{"compound": "interstitial H in amorphous In-Ga-Sn-O with an In:Ga:Sn atomic ratio of 4:1:1", "system": "155-atom sample no. 3", "method": "r2SCAN meta-GGA", "remark": "a learned potential made the glass; the activation energy is too high, to judge by measurements on In-Ga-Zn oxides; the highest saddle's energy is only estimated", "long-range migration barrier from the deepest site (charge +1) [eV]": 1.23}
{"compound": "a-Sn-Zn-O (Sn:Zn = 1:2) containing an H_i defect", "system": "mean over samples", "method": "DD-PBE0", "remark": "a learned potential made the glass; the activation energy is too high, to judge by measurements on In-Ga-Zn oxides", "long-range migration barrier from the deepest site (charge +1) [eV]": 1.27}
{"compound": "a-In-W-O (In:W = 14:1) containing an H_i defect", "system": "mean over samples", "method": "HISS", "remark": "a learned potential made the glass; the activation energy is too high, to judge by measurements on In-Ga-Zn oxides", "long-range migration barrier from the deepest site (charge +1) [eV]": 1.42}
{"compound": "interstitial H in amorphous In-Sn-Zn-O with an In:Sn:Zn atomic ratio of 4:1:1", "system": "150-atom sample no. 2", "method": "r2SCAN meta-GGA", "remark": "a learned potential made the glass; the activation energy is too high, to judge by measurements on In-Ga-Zn oxides", "long-range migration barrier from the deepest site (charge +1) [eV]": 1.14}
{"compound": "interstitial H in amorphous In-Ga-Mg-O with an In:Ga:Mg atomic ratio of 1:1:1", "system": "154-atom sample no. 6", "method": "HSE06 hybrid DFT", "remark": "a learned potential made the glass; the activation energy is too high, to judge by measurements on In-Ga-Zn oxides", "long-range migration barrier from the deepest site (charge +1) [eV]": 1.32}
{"compound": "H_i in a-InGaSnZnO (In:Ga:Sn:Zn = 2:1:1:2)", "system": "145-atom sample no. 2", "method": "HISS", "remark": "a learned potential made the glass; the activation energy is too high, to judge by measurements on In-Ga-Zn oxides", "long-range migration barrier from the deepest site (charge +1) [eV]": 1.33}
{"compound": "a-In-Mg-O (In:Mg = 5:1) containing an H_i defect", "system": "145-atom sample no. 3", "method": "r2SCAN meta-GGA", "remark": "a learned potential made the glass; the activation energy is too high, to judge by measurements on In-Ga-Zn oxides", "long-range migration barrier from the deepest site (charge +1) [eV]": 1.27}
{"compound": "interstitial H in amorphous In-Ga-Zn-O with an In:Ga:Zn atomic ratio of 1:4:1", "system": "174-atom sample no. 6", "method": "HSE06 (relaxed in HSE06)", "remark": "a learned potential made the glass; the activation energy is too high, to judge by measurements", "long-range migration barrier from the deepest site (charge +1) [eV]": 1.37}